Benchmark for β'-Sm2Mo3O12

Formation energy. Calculations give -2.613 eV/atom with r²SCAN+U. Experiment gives -4276 kJ/mol, or -2.607 eV/atom (formation enthalpy, orthorhombic).